DFT results

Q: What does r2SCAN give for a Ga atom (bonded to 4 O at 1.83 to 1.86 Å) (the higher in coupling of 2 such) in amorphous form of InGaZnO4 (pristine structure from quench run 1) (remark: such values missed their lab check; a learned potential made the glass)?
A: The ⁷¹Ga quadrupolar coupling constant C_Q is 8.4 MHz and the EFG tensor asymmetry is 0.82.